Simulation summary

body-centered cubic V; HSE06; μ_spin(V): 0.59 Bohr magnetons